Calculated properties

optB88-vdW//rev-vdW-DF2 gives the reaction CH3OH* → CH3O* + H* on Mo(110) precovered with 2.7 CH2CHCH2 per nm² (1.12 nm² cell) (remark: not checked against measurements) an energy change of the surface reaction, each species adsorbed on its own of -1.60 eV. RPBE//r2SCAN+rVV10 predicts that the reaction ZnEt* → Zn* + Et* (further dissociation; following ZnEt2 → ZnEt* + Et*; the grafted Zn is bonded to three Ru of the surface) on clean Ru(0001) (1.01 nm² supercell) (remark: not checked against measurements) has a ΔrE of 0.57 eV and a reaction energy for forming the product at the most favorable site found of 0.32 eV.